(310)-oriented HfZr4N4 surface (I4/m, #87)
functional: r2SCAN
E_vac − E_F: 2.66 eV

(001)-oriented Ag3SnTe4 surface (I-42m, #121)
functional: r²SCAN+rVV10
E_vac − E_F: 5.48 eV

(103)-oriented Sc4AgZn3 surface (P4/mmm, #123)
functional: r2SCAN
E_vac − E_F: 3.74 eV

(311)-oriented CoAl2 surface (Fm-3m, #225), NSP calculation
functional: r2SCAN
E_vac − E_F: 4.30 eV